Simulation summary

We ran DFT (PBEsol) on Zn2VSe2S2 in P-4 (periodic 2/2 multilayer) and found that its net magnetization is 0.1 Bohr magnetons per atom. We ran hybrid DFT (HSE06) on Cu2As2SeS in Pmc21 (periodic 1/1 multilayer) (remark: doubtful) and found that its computed electronic band gap is 0.4 eV.